We ran r²SCAN on tri-alpha-PbO2-type zinc tantalate (face: (0 1 0)) and found that its overpotential of oxygen evolution is 1.18 V, its free energy of the step from OH to O is 2.41 eV and its free energy of adsorbed OH is 1.66 eV. When CrVMoO7 (P-1) (face: (0 1 0), u: Cr 3) is calculated with r2SCAN+U with 3 eV on Cr, the overpotential of oxygen evolution is 0.54 V, the free energy of the step from OH to O is 1.61 eV and the free energy of adsorbed OH is 1.77 eV. We ran r2SCAN+U on distorted infinite-layer CaFeO2 (face: (1 1 0)) and found that its overpotential of oxygen evolution is 0.84 V, its free energy of the step from OH to O is 1.35 eV and its free energy of adsorbed OH is -0.46 eV. When MnO2 (I4/m) (face: (1 1 0)) is calculated with r2SCAN+U, the overpotential of oxygen evolution is 0.86 V, the free energy of the step from OH to O is 2.09 eV and the free energy of adsorbed OH is 1.71 eV.